- monoclinic HfO2 (P21/c), S on O's site next to Zr on Hf's site, charge +1, spin 1/2, on the O site with 3 Hf at a mean 2.08 Å, about C1 symmetry, nucleus: S with 2 O at 2.35 to 2.58 Å, 3 Hf at 2.43 to 2.78 Å and 1 Zr at 2.89 Å, part of the defect and with the most spin: PBEsol on HSE06 geometries (remark: this charge is never the stable one; the isotropic part lacks core polarization) A_iso(³³S) 25.9 MHz, uniaxial hyperfine constant (A∥ − a)/2 of sulfur-33 52.3 MHz